When a (1 0 0) slab of BeHg3Te4 [I-42m, no. 121] (12.6 Å film) is calculated with TASK (remark: doubtful: the cells may differ in a second way, such as a distortion that only some of them made, so their differences needn't come from the stated change), the EA is 3.74 eV. We ran rVV10 on a (0 0 1) slab of NaGaAs [C2/m, no. 12] (14.2 Å film) and found that its EA is 2.91 eV. We ran r2SCAN+rVV10 on a sheet of Mn2GeI6 [P-31m] (1 layer) (remark: not the ground state) and found that its EA is 3.47 eV. We ran r2SCAN+D3(BJ) on an atomically thin sheet of ordered HfS1.5Te0.5 [C2/m, no. 12] (1 layer) and found that its EA is 4.97 eV. We ran TASK on a sheet of VPt2S3Se3 [Cm] (2 layers) (remark: doubtful) and found that its EA is 4.78 eV. We ran r2SCAN+D3(BJ) on a sheet of LiZnCl3 [Cmc21] (2 layers) and found that its EA is 2.92 eV. We ran optB86b-vdW on a (0 1 0) slab of SrSiO3 [Pna21, no. 33] (16.9 Å film) and found that its EA is 1.96 eV. When a (1 0 0) slab of RbSrCl2Br [P4/mbm, no. 127] (11.4 Å film) is calculated with HSE06, the EA is 1.94 eV. When a sheet of Tl2O2ClBr [Pmm2] (3 layers) is calculated with rVV10 (remark: doubtful), the EA is 7.53 eV. When a (1 1 0) slab of Cu2CdSiS2Se2 [Fmm2, no. 42] (8.3 Å film) is calculated with HISS, the EA is 5.06 eV. We ran r2SCAN+rVV10 on the (100) surface of K3H2F [Immm] (9.7 Å film) and found that its EA is 0.46 eV. When a sheet of InCrS3 is calculated with MS0, the EA is 4.56 eV. When an atomically thin sheet of dehydroxylated pyrophyllite (Al2Si4O11) (2 layers) is calculated with r2SCAN+rVV10, the EA is 2.32 eV. When a sheet of MgTeMoO6 [P21212] (1 layer) is calculated with optB88-vdW, the EA is 4.96 eV. We ran HSE06+D3(BJ) on an atomically thin sheet of Cu2TiTe3 [P21/m, no. 11] (2 layers) (remark: doubtful) and found that its EA is 4.28 eV. When the (110) surface of RbAgC2 [P4/mmm] (15.8 Å film) is calculated with PBEsol, the EA is 2.64 eV. When a (1 0 0) slab of Cs2ReFBr5 [I4mm, no. 107] (7.5 Å film) is calculated with HSE06 (remark: not the ground state), the EA is 3.74 eV. We ran PBEsol on the (11-20) surface of Sr2AsCl [R-3m] (4.5 Å film) and found that its EA is 2.37 eV. When a (0 0 1) slab of CaMgS2 [Cmcm, no. 63] (16.4 Å film) is calculated with PBEsol, the EA is 2.09 eV. When the (100) surface of TeSe5 [C2] (15.8 Å film) is calculated with PBEsol, the EA is 5.15 eV. We ran PBEsol on the (010) surface of Cs2SrSn2Se4 [C2/m] (8.5 Å film) (remark: doubtful: the cells may differ in a second way, such as a distortion that only some of them made, so their differences needn't come from the stated change) and found that its EA is 2.85 eV. When the (11-20) surface of CsPbTlBr6 [P312] (11.3 Å film) is calculated with PBEsol, the EA is 4.88 eV. We ran PBEsol+D3 on a (1 1 0) slab of Cs2GeBr6 [Fm-3m, no. 225] (15.1 Å film) and found that its EA is 5.10 eV. When the (100) surface of Na2CrO4 [I-42m] (8.3 Å film) is calculated with HSE06, the EA is 3.65 eV.